- aq. reaction producing SiH(OH)(SiH3)2 + H2 from H2O + SiH2(SiH3)2, un-ionized molecules at 1 M in pure water, without explicit solvation: LC-ωPBE-D3(BJ)/SMD//B3LYP-D4 (remark: checked against only a few measurements) ΔG_rxn at 25 °C -37.4 kJ/mol
- aq. reaction producing CH3COOH + SnH3(OSiH3) from CH3C(O)OOH + SnH3(SiH3), un-ionized molecules at 1 M in pure water, without explicit solvation: ωB97M-V/C-PCM//B3LYP-D4 (remark: checked against only a few measurements) ΔG_rxn at 25 °C -415.5 kJ/mol
- reaction Si(OH)3(CH3) + H3PO4 → CH4 + Si(OH)3(OP(O)(OH)2) in water, un-ionized molecules at 1 M in pure water, without explicit solvation: r²SCAN-D4/SMD//B3LYP-D4 (remark: checked against only a few measurements) ΔG_rxn at 25 °C -95.3 kJ/mol
- the aqueous reaction H3PO4 + [Si(O)(OH)2(OSiH3)]⁻ → [Si(O)(OH)2(OP(O)(OH)2)]⁻ + SiH3(OH), undissociated molecules at 1 mol/L in pure water, no explicit solvent: r²SCAN-D4/SMD//B3LYP-D4 (remark: checked against only a few measurements) ΔG_rxn at 25 °C -73.1 kJ/mol